Computed values

As1 Ge1 Rh2 Sr1 in I4mm, #107 was studied in DFT (r2SCAN), where its cell volume per atom equals 19.2 Å3/atom.